{"compound": "wurtzite AlN", "space_group": "P6₃mc, hexagonal", "system": "(Ti(Al)–Ga(Al)) defect complex, charge 0, spin 1/2, about C1 symmetry, nucleus: Al with 4 N at 1.88 to 1.90 Å, 3.0 Å from the atom with the most spin", "method": "r2SCAN on HSE06 geometries", "remark": "the isotropic part lacks core polarization", "²⁷Al isotropic hyperfine coupling constant [MHz]": 11.7, "²⁷Al anisotropic hyperfine constant b (A∥ = a + 2b) [MHz]": 0.57}
{"compound": "amorphous oxide of In and Zn in the atomic ratio 5:1", "system": "In atom (bonded to 6 O; 2.96 Å from the defect) at an O vacancy holding two H (charge +2; as one H on metal and a hydroxyl; the missing O was bonded to 3 In; nearest metals In at 1.9 Å, In at 2.2 Å, In at 2.7 Å, In at 3.1 Å and In at 3.3 Å)", "method": "LAK on r2SCAN geometries", "remark": "such values missed their lab check, which had only other elements; a learned potential made the glass", "¹¹⁵In NMR quadrupolar coupling parameter C_Q [MHz]": 191}